Calculated properties

| Crystal | Symmetry | Case | lab value | Functional | Remark | E_f [eV atom⁻¹] |
|---|---|---|---|---|---|---|
| SnSi4C3Ge2 | Imm2 | sheet, 1 layer | - | optB88-vdW | doubtful: it includes the strain energy of another functional's geometry | 0.29 |
| Sc3Au2Zn4 | C2/m | - | - | BLYP | doubtful: it includes the strain energy of another functional's geometry | -0.54 |
| Nb6CuP2 (niobium copper phosphide) | P-62m | - | - | DFT-HSE06 | - | -0.51 |
| La2YIn3Te6 (lanthanum yttrium indium telluride) | C2/m | - | - | DFT (LDA) | doubtful: it includes the strain energy of another functional's geometry | -0.99 |
| ScZrSe (scandium zirconium selenide) | P4/nmm | - | - | PET-OMat-S (machine-learned potential) | - | -1.01 |
| Fe-Pt-Cu compound FePtCu2 | I-4m2 | - | - | DFT-HSE06 | doubtful: it includes the strain energy of another functional's geometry | -0.22 |
| Ru-Rh-Al compound RuRhAl2 | Fm-3m | - | - | MACE-MPA-0 (machine-learned potential) | - | -0.93 |
| VNbO4 (vanadium niobium oxide) | Cmm2 | - | - | optB88-vdW | doubtful: it includes the strain energy of another functional's geometry | -2.80 |
| TaTi2Sn2Se10 | C2/m | sheet, 1 layer | - | DFT (LDA) | doubtful: it includes the strain energy of another functional's geometry | -0.67 |
| La3TiAlS7 (lanthanum titanium aluminum sulfide) | P63 | - | - | DFT-r2SCAN | - | -2.16 |
| andalusite (Al2O5Si) | - | - | formation enthalpy -2587.5 kJ/mol, or -3.3522 eV/atom (andalusite, 298.15 K) | r²SCAN+rVV10 | - | -3.25 |
| Hf2VPtSe6Te2 | Pm | - | - | r²SCAN+D3(BJ) | - | -0.94 |
| NbW2MoS8 | Pm | - | - | r²SCAN+D3(BJ) | - | -1.09 |
| BeAg2SnS4 (beryllium silver tin sulfide) | I-4 | - | - | r²SCAN+D3(BJ) | doubtful: it includes the strain energy of another functional's geometry | -0.60 |
| Ru4Al5Ge | Cmmm | - | - | r²SCAN-L | doubtful: it includes the strain energy of another functional's geometry | -0.60 |
| Ta-Cr-Ga compound Ta6CrGa | Pm-3 | - | - | DFT-r2SCAN | - | -0.06 |
| GaAl2P3 (gallium aluminum phosphide) | Cmc21 | - | - | DFT-r2SCAN | - | -0.67 |
| Ti2CoNiPt4Al4 | Cm | - | - | MACE-MPA-0 (machine-learned potential) | - | -0.76 |
| Ce2U2B3C5 | Pmm2 | - | - | SevenNet-0 (machine-learned potential) | - | -0.42 |
| SnSi6C | Cm | - | - | TM | doubtful: it includes the strain energy of another functional's geometry | 0.18 |
| Mn2ZnC | P63/mmc | - | - | DFT-PBEsol | - | -0.10 |
| GaHg3I3In2Te3 | P31m | - | - | r²SCAN+D3(BJ) | - | -0.47 |
| V-Cr-Fe-Pd compound VCrFe10Pd4 | Cmmm | - | - | DFT-r2SCAN | doubtful: it includes the strain energy of another functional's geometry | 0.06 |
| Hf-Pt-Pb compound HfPt5Pb2 | I4/mmm | - | - | DFT-HSE06 | - | -0.39 |
| Zr-Al compound Zr5Al | P-62m | - | - | DFT-r2SCAN | - | -0.15 |
| TaMoAs4 | P2/m | - | - | mBEEF | doubtful: it includes the strain energy of another functional's geometry | -0.37 |
| Pt-Cu compound Pt3Cu4 | I4/mmm | - | - | BEEF-vdW | doubtful: it includes the strain energy of another functional's geometry | -0.08 |
| B2La3N4 | Immm | - | - | SevenNet-0 (machine-learned potential) | - | -1.39 |
| N5OZr6 | C2/m | - | - | DFT-r2SCAN | - | -2.06 |
| Zr3Ni4Si4 (zirconium nickel silicide) | Immm | - | - | MACE-MPA-0 (machine-learned potential) | - | -0.87 |
| W-Ag compound W5Ag3 | Immm | - | - | MS1 | doubtful: it includes the strain energy of another functional's geometry | 0.63 |
| Cs2KAu3C6 (cesium potassium gold carbide) | C2/m | - | - | DFT-PBEsol | doubtful: it relaxed to a cell whose proportions differ from the given one's by over 8% | 0.25 |